{"formula": "(101) surface of α-cristobalite SiO₂ with 4.9 Q³ silanols/nm²", "case": "band of the bend of OH bonded to Si (mixed with the Si-O stretch of OH bonded to Si; motion of the slab's own bonds; the higher in wavenumber of 2 such; one mode per cell) at the reacting site after the step O-H* + MoOCl4 → O-MoOCl3* + HCl, lateral cell size 1.6 nm²", "xc": "r2SCAN+rVV10", "remark": "the product may have lower forms", "share of the named motion in the band [%]": 40}